Computed values

K<sub>3</sub>Tm(PO<sub>4</sub>)<sub>2</sub> (P2<sub>1</sub>/m, no. 11); DFT-r2SCAN; effective mass of electrons at an angle of 11° to the normal of the ab plane: 0.56 m₀; effective mass of electrons in the plane perpendicular to that direction: 0.53 m₀
BaGeV<sub>2</sub>O<sub>8</sub> (P-3, no. 147); DFT-r2SCAN; conduction-band effective mass parallel to the ab plane: 2.6 m₀; c-axis electron effective mass: 5.0 m₀
Ba<sub>2</sub>SnF<sub>8</sub> (C2/m, no. 12); DFT-r2SCAN; effective mass of electrons along the crystallographic b axis: 0.61 m₀; effective mass of electrons at an angle of 28° to the normal of the ab plane: 0.80 m₀; electron effective mass along a direction 7° from [10−1]: 1.1 m₀
ordered Sn<sub>0.75</sub>Ge<sub>0.25</sub>O<sub>2</sub> (Immm, no. 71); DFT-r2SCAN; electron mass parallel to the a-axis: 0.20 m₀; effective mass of electrons along the crystallographic b axis: 0.24 m₀; c-axis electron effective mass: 0.25 m₀
In<sub>3</sub>O<sub>3</sub>N (R-3m, no. 166); DFT-r2SCAN; conduction-band effective mass parallel to the ab plane: 0.17 m₀; c-axis electron effective mass: 0.16 m₀
C<sub>2</sub>H<sub>6</sub>O<sub>6</sub>Sr (P2<sub>1</sub>2<sub>1</sub>2<sub>1</sub>, no. 19); r2SCAN+rVV10; effective mass of electrons along the crystallographic b axis: 5.8 m₀; electron mass parallel to the a-axis: 7.7 m₀; c-axis electron effective mass: 8.6 m₀
Fe(VO)<sub>2</sub>(PO<sub>4</sub>)<sub>2</sub> (P2<sub>1</sub>/c, no. 14); r2SCAN+U; c-axis electron effective mass: 2.4 m₀; effective mass of electrons along the crystallographic b axis: 33 m₀
Hg2Mo5O16 (P2/c); DFT-r2SCAN; electron effective mass along a direction 8° from [10−1]: 1.8 m₀; electron effective mass along a direction 17° from [101]: 6.9 m₀; effective mass of electrons along the crystallographic b axis: 7.5 m₀
SrMnS<sub>2</sub> (P2<sub>1</sub>/c, no. 14); DFT-r2SCAN; electron effective mass at 10° from the c axis: 0.64 m₀; CB effective mass m<sub>e</sub>* at 10° from the a* direction: 1.3 m₀; effective mass of electrons along the crystallographic b axis: 1.6 m₀
Na3Ce3PaS8 (R-3m); r2SCAN+rVV10; conduction-band effective mass parallel to the ab plane: 8.1 m₀; c-axis electron effective mass: 3.0 m₀
CsTl<sub>2</sub>HCl<sub>4</sub> (Fmm2, no. 42); r2SCAN+rVV10; c-axis electron effective mass: 0.23 m₀; electron mass parallel to the a-axis: 0.34 m₀; effective mass of electrons along the crystallographic b axis: 8.2 m₀
K<sub>4</sub>CrPu<sub>3</sub>S<sub>8</sub> (R-3m, no. 166); r2SCAN+rVV10; conduction-band effective mass parallel to the ab plane: 1.3 m₀; c-axis electron effective mass: 2.7 m₀
YInSe<sub>3</sub> (P3m1, no. 156); r2SCAN+rVV10; conduction-band effective mass parallel to the ab plane: 0.20 m₀; c-axis electron effective mass: 0.22 m₀
CsTlSnCl<sub>4</sub> (I4mm, no. 107); r2SCAN+rVV10; conduction-band effective mass parallel to the ab plane: 0.27 m₀; c-axis electron effective mass: 33 m₀
LiCrGeS<sub>3</sub> (P2<sub>1</sub>/m, no. 11); r2SCAN+rVV10; effective mass of electrons along the crystallographic b axis: 1.2 m₀; electron effective mass at 11° from the c axis: 3.8 m₀; CB effective mass m<sub>e</sub>* at 11° from the a* direction: 5.0 m₀
Li<sub>2</sub>CuHgF<sub>6</sub> (P2<sub>1</sub>/c, no. 14); DFT-r2SCAN; effective mass of electrons along the crystallographic b axis: 40 m₀
FrUCl<sub>6</sub> (R-3m, no. 166); r2SCAN+U; conduction-band effective mass parallel to the ab plane: 12 m₀; c-axis electron effective mass: 6.0 m₀
Li<sub>2</sub>SnGeCl<sub>6</sub> (R3, no. 146); r2SCAN+rVV10; conduction-band effective mass parallel to the ab plane: 1.2 m₀; c-axis electron effective mass: 1.3 m₀
CaLuCuSeS<sub>2</sub> (Cmcm, no. 63); DFT-r2SCAN; electron mass parallel to the a-axis: 0.35 m₀; c-axis electron effective mass: 1.2 m₀; effective mass of electrons along the crystallographic b axis: 1.8 m₀
C<sub>16</sub>H<sub>13</sub>Cl<sub>2</sub>N<sub>3</sub>S (C2/c, no. 15); r2SCAN+rVV10; effective mass of electrons at an angle of 7° to the normal of the ab plane: 2.1 m₀; effective mass of electrons along the crystallographic b axis: 4.2 m₀; electron effective mass m<sub>e</sub>* at 7° from a: 21 m₀
KAgS (Pnma, no. 62); r2SCAN+rVV10; effective mass of electrons along the crystallographic b axis: 0.52 m₀; c-axis electron effective mass: 1.1 m₀; electron mass parallel to the a-axis: 1.5 m₀
Sr2InAlSe5 (Cmc21); r2SCAN+rVV10; electron mass parallel to the a-axis: 0.20 m₀; effective mass of electrons along the crystallographic b axis: 0.42 m₀; c-axis electron effective mass: 0.50 m₀
RbHfSe2F (P21/m); r2SCAN+rVV10; effective mass of electrons along the crystallographic b axis: 0.23 m₀; c-axis electron effective mass: 5.8 m₀
Rb<sub>3</sub>NaMnCl<sub>6</sub> (R-3m, no. 166); r2SCAN+U+rVV10; conduction-band effective mass parallel to the ab plane: 0.46 m₀; c-axis electron effective mass: 0.50 m₀
Ba<sub>5</sub>Sb<sub>2</sub> (C2/c, no. 15); r2SCAN+rVV10; electron effective mass m<sub>e</sub>* at 2° from a: 1.1 m₀; effective mass of electrons at an angle of 2° to the normal of the ab plane: 1.8 m₀; effective mass of electrons along the crystallographic b axis: 2.0 m₀
Be(IO<sub>3</sub>)<sub>2</sub> (C2/c, no. 15); r2SCAN+rVV10; electron effective mass at 3° from the c axis: 0.79 m₀; CB effective mass m<sub>e</sub>* at 3° from the a* direction: 3.7 m₀; effective mass of electrons along the crystallographic b axis: 8.2 m₀
AuZrF<sub>6</sub> (P-1, no. 2); r2SCAN+rVV10; electron effective mass along a direction 10° from [011]: 19 m₀; electron effective mass along a direction 16° from [01−1]: 26 m₀
CsTiSnCl<sub>6</sub> (C2, no. 5); r2SCAN+U+rVV10; electron effective mass m<sub>e</sub>* at 2° from a: 4.0 m₀; effective mass of electrons at an angle of 2° to the normal of the ab plane: 22 m₀
Mn2Cl3F (C2/m); r2SCAN+U+rVV10; effective mass of electrons along the crystallographic b axis: 0.84 m₀
CsNiP<sub>3</sub>O<sub>9</sub> (R3, no. 146); r2SCAN+U; conduction-band effective mass parallel to the ab plane: 30 m₀; c-axis electron effective mass: 24 m₀
Cs4Sm3TmSe8 (R-3m); r2SCAN+rVV10; conduction-band effective mass parallel to the ab plane: 0.47 m₀; c-axis electron effective mass: 0.61 m₀
CsKTlSb (Amm2); r2SCAN+rVV10; electron mass parallel to the a-axis: 0.53 m₀; effective mass of electrons along the crystallographic b axis: 0.68 m₀; c-axis electron effective mass: 0.91 m₀